Simulation summary

uncovered W(100) substrate, one impact of a neutral 25 eV He atom, normal incidence, impact parameters 0.70 Å to top-layer W and 1.57 Å to W at depth 1.5 Å, slab at 0 K, depth measured from the topmost host atom, positive inward; r²SCAN molecular dynamics (remark: one trajectory, not a mean); depth of the impinging particle after 0.4 fs of simulation time: -3.42 Å; depth of the impinging particle after 2.2 fs of simulation time: -2.77 Å; depth of the impinging particle after 4.1 fs of simulation time: -2.12 Å; depth of the impinging particle after 6 fs of simulation time: -1.47 Å; depth of the impinging particle after 8.1 fs of simulation time: -0.84 Å; depth of the impinging particle after 8.6 fs of simulation time: -0.75 Å
uncovered Pt(111) substrate, one impact of a neutral 4 eV Xe atom, polar angle of incidence 45°, impact parameters of 1.69 Å and 0.41 Å with respect to two first-layer Pt atoms, surface temperature 0 K, depth counted downward from the top host atom; r²SCAN molecular dynamics (remark: one trajectory, not a mean); depth of the impinging particle after 143 fs of simulation time: -2.15 Å; depth of the impinging particle after 179 fs of simulation time: -2.28 Å; depth of the impinging particle after 245 fs of simulation time: -2.83 Å; depth of the impinging particle after 305 fs of simulation time: -3.42 Å; depth of the impinging particle after 365 fs of simulation time: -3.99 Å; depth of the impinging particle after 425 fs of simulation time: -4.55 Å